* rupture of the Si–O bond of SiH(SiH₃)₂-OH, a molecular model of silicon, by HF in aqueous medium, 1 M etchant, 3 more waters treated explicitly, associative channel: ωB97M-V/SMD//B3LYP-D4 (remark: this method missed its lab check) gas-phase electronic contribution to the activation free energy at 25 °C 44.5 kJ/mol, solvation contribution to the Gibbs free energy of activation (implicit solvent, 25 °C) -44.3 kJ/mol, zero-point vibrational energy (ZPVE) contribution to the Gibbs energy of activation at 25 °C 8.4 kJ/mol, thermal correction to ΔH‡ at 25 °C (ZPE not included) -1.0 kJ/mol, -TΔS term in the Gibbs free energy barrier at 25 °C 51.7 kJ/mol
* Li–Be pair (neutral atoms, isolated), state: lowest found, energy reference: free atoms: scalar-relativistic r²SCAN (remark: not checked against measurements) pair potential V(r) at r = 0.05 Å 2667.1 eV, pair potential V(r) at r = 0.07 Å 1733.7 eV, pair potential V(r) at r = 0.1 Å 1069.5 eV, pair potential V(r) at r = 0.125 Å 778.5 eV, pair potential V(r) at r = 0.15 Å 595.2 eV, pair potential V(r) at r = 0.2 Å 381.0 eV
* low-density amorphous structure of InGaZnO₄ at 5.53 grams per cubic centimetre, O atom (of a hydroxyl; neighbours In at 2.15 Å (which has 6 O), In at 2.19 Å (6 O), In at 2.48 Å (6 O); H at 0.964 Å; 0.96 Å from the defect) at interstitial H (charge +1; as a hydroxyl; nearest metals In at 2.6 Å, Zn at 2.7 Å, In at 2.8 Å, Ga at 3.0 Å and In at 3.1 Å): LAK on r²SCAN geometries (remark: such values missed their lab check; a learned potential made the glass) ¹⁷O quadrupole coupling constant (C_Q) -7.70 MHz, η (EFG) 0.30
* dissociation of adsorbed Cp into cyclo[CCHCHCHCH]* and H* on the Al/Co-terminated CoAl(110) surface: harmonic transition-state theory on rev-vdW-DF2 (remark: this method missed its lab check on barriers) log10 of the forward rate constant in s⁻¹ at 200 °C 6.6, log10 of the forward rate constant in s⁻¹ at 300 °C 7.9, log10 of the forward rate constant in s⁻¹ at 400 °C 8.8, 300 °C reverse rate constant per site at unit coverages, log10(k/s⁻¹) 8.0
* single palladium solute atom on a substitutional site 2.1 Å below the (0001) surface of ruthenium: BEEF-vdW on rescaled rev-vdW-DF2 geometries (remark: the same calculation in rev-vdW-DF2 missed its lab check on pure metals) substitution energy of Pd for Ru relative to bulk Pd and bulk Ru 0.81 eV, seg. energy (ref. like site at depth 4.2 Å, negative favors this site) 0.30 eV
* gaseous SnEt3, name: triethyltin: ωB97M-V//ωB97X-D3(BJ) energy change of the cation on relaxation from the neutral geometry -0.87 eV, change in anion energy upon geometry optimization from the neutral structure -0.54 eV
* gas-phase reaction IrCp(CO)(PH3) → IrCp(PH3) + CO: ωB97M-V//PBE0-D3(BJ) (remark: not checked against measurements; a species has a lower, rearranged form) bond dissociation energy at 298 K (as an enthalpy) 276.9 kJ/mol, reaction free energy at 298 K and 1 bar 227 kJ/mol, reaction free energy at 500 K and 1 bar 193 kJ/mol, reaction free energy at 700 K and 1 bar 159 kJ/mol
* F on O's site in amorphous Ga2O3, at an O site originally bonded to Ga at 1.90 Å, Ga at 1.90 Å, Ga at 1.98 Å: DD-PBE0 (remark: a learned potential made the glass; not checked against measurements; one site in one model) ΔE_rxn of O vacancy filling (½F₂ reference, charge 0 → +1, EF = EC, negative when favored) -3.31 eV, ΔE_rxn of O vacancy filling (½F₂ reference, charge +2 → +1, EF = EC, negative when favored) -5.63 eV
* H/Si(100)-(2×1) at 1 ML coverage (one H on each dimerized Si), band of the C-H stretch of CH2 bonded to C and N (the higher in wavenumber of 2 such; 2 modes per cell) at the reacting site after the step Si-H* + Hf(NEtMe)4 → Si-Hf(NEtMe)3* + HNEtMe, A_cell = 1.2 nm²: r²SCAN+rVV10 (remark: not checked against measurements; this method's intensities are noisy on Si and Ge, and weak ones by twofold or more; the product may have lower forms) IR intensity per cell with the field normal to the surface 2.2 km/mol
* cubic AlSb (aluminum antimonide) (F4̄3m, no. 216), (111) coherent twin boundary, rotation twin, n = 2×10²⁰ cm⁻³: r2SCAN meta-GGA expansion normal to the fault plane 0.011 Å
* bixbyite In2O3 (Ia-3), N on O's site next to a vacancy of In, in its lowest form at each charge: r2SCAN meta-GGA (remark: not checked against measurements) V_rel (q = +2, EF = VBM) 3.9 Å3, Ω_rel for q = +2 with EF at the conduction-band minimum 14.7 Å3, (dE_f/dε_∥)_min over orientations, (001) biaxial strain, tension positive, q = +2, EF = E_VBM -51 meV/%, maximum dE_f/dε over defect orientations for biaxial tensile strain in the (001) plane, q = +2, EF at the VBM -31 meV/%, strain derivative of the defect formation energy for uniaxial stress along [110] (tensile strain positive), charge state +2, EF at the VBM, minimum over defect orientations -29 meV/%, formation energy change per unit tensile strain under [110] uniaxial stress, highest value over orientations, q = +2, EF at the valence band maximum 6 meV/%
* amorphous Ga-Zn oxide (Ga:Zn = 1:1), O atom (neighbours Ga at 1.85 Å (which has 4 O), Ga at 1.86 Å (4 O), Ga at 1.88 Å (4 O); H at 2.22 Å; 2.22 Å from the defect) at interstitial H (charge 0; as H on metal; nearest metals Zn at 1.8 Å, Ga at 2.6 Å, Ga at 2.7 Å, Ga at 2.8 Å and Ga at 2.9 Å): LAK on r²SCAN geometries (remark: a learned potential made the glass; this form is never the stable one in HSE06) A_iso(¹⁷O) -34.6 MHz, ¹⁷O hyperfine tensor eigenvalue closest to zero -22.8 MHz, intermediate-magnitude principal value of the ¹⁷O hyperfine tensor -22.9 MHz, largest-magnitude ¹⁷O A-tensor principal component -58.1 MHz
* H segregated to the coincidence interface between Mo(110) and N-terminated wurtzite AlN(0001̄), Γ = 1/0.84 atoms/nm², 6:5 interface supercell, twisted by 19.5°, AlN lattice strained 1.4% and -0.6%: r2SCAN meta-GGA (remark: not checked against measurements; an idealized interface, with no sites tried inside the AlN; includes a transfer of charge that parted faces wouldn't have) E_seg^FS, interstitial solute from bulk Mo to the AlN fracture surface (negative = bound) -3.08 eV
* gas-phase dissociative ionization e⁻ + ZnMeCl → ZnMe + Cl⁺ + 2 e⁻: CCSD(T)//ωB97X-D3(BJ) (remark: not checked against measurements) thermodynamic threshold (T = 0 K) 17.65 eV
* gaseous SiFBrI2⁺, doublet, cation of: bromofluorodiiodosilane: ωB97X-D3(BJ) I-Si-I bond angle 83 deg
* reaction Ti(CH3CH(CH3)O)(NH2)* → Ti(CH3CH(CH3)OH)(NH)* on N/Ti-terminated TiN(100): r²SCAN+rVV10//rev-vdW-DF2 (remark: this method puts whole depositions too far uphill) energy change of the surface reaction, each species adsorbed on its own 2.00 eV